{"formula": "Ba₄Ag₂O", "sg": "I4/mmm", "xc": "DFT-r2SCAN", "average Ba Bader charge [e]": 1.15, "average Ag Bader charge [e]": -1.55, "average O Bader charge [e]": -1.50}
{"formula": "Mg5Ga2As6", "sg": "Pbam", "xc": "DFT-r2SCAN", "average Mg Bader charge [e]": 1.64, "average Ga Bader charge [e]": 0.66, "average As Bader charge [e]": -1.59}
{"formula": "Sr2Ge2Si", "sg": "C2/m", "xc": "DFT-r2SCAN", "average Sr Bader charge [e]": 1.33, "average Ge Bader charge [e]": -0.99, "average Si Bader charge [e]": -0.69}
{"formula": "Ba2ThZrS6", "sg": "P21/c", "xc": "r2SCAN+rVV10", "average Ba Bader charge [e]": 1.53, "average Th Bader charge [e]": 2.35, "average Zr Bader charge [e]": 2.24, "average S Bader charge [e]": -1.27}
{"formula": "Ca₇Ga₃N₂", "sg": "Cmmm", "xc": "DFT-r2SCAN", "average Ca Bader charge [e]": 1.33, "average Ga Bader charge [e]": -1.72, "average N Bader charge [e]": -2.07}
{"formula": "LaTiPt₂Zn", "sg": "I-4m2", "xc": "DFT-r2SCAN", "average La Bader charge [e]": 1.60, "average Ti Bader charge [e]": 1.44, "average Pt Bader charge [e]": -1.59, "average Zn Bader charge [e]": 0.14}
{"formula": "Rb₂Pb₂USe₆", "sg": "C2/m", "xc": "r2SCAN+rVV10", "average Rb Bader charge [e]": 0.81, "average Pb Bader charge [e]": 0.97, "average U Bader charge [e]": 1.99, "average Se Bader charge [e]": -0.92}
{"formula": "La₆Al₂N", "sg": "Fm-3m", "xc": "DFT-r2SCAN", "average La Bader charge [e]": 0.89, "average Al Bader charge [e]": -1.71, "average N Bader charge [e]": -1.79}
{"formula": "Zr₅CuGe₃", "sg": "P6₃/mcm", "xc": "DFT-r2SCAN", "average Zr Bader charge [e]": 1.23, "average Cu Bader charge [e]": -1.02, "average Ge Bader charge [e]": -1.71}
{"formula": "AuSi", "sg": "Cmcm", "xc": "DFT-r2SCAN", "average Au Bader charge [e]": -0.71, "average Si Bader charge [e]": 0.71}
{"formula": "Ti₄RhIn₃", "sg": "P4/mmm", "xc": "DFT-r2SCAN", "average Ti Bader charge [e]": 1.01, "average Rh Bader charge [e]": -1.55, "average In Bader charge [e]": -0.84}
{"formula": "La3ZrAs4", "sg": "Cmmm", "xc": "r2SCAN+rVV10", "average La Bader charge [e]": 1.60, "average Zr Bader charge [e]": 1.78, "average As Bader charge [e]": -1.65}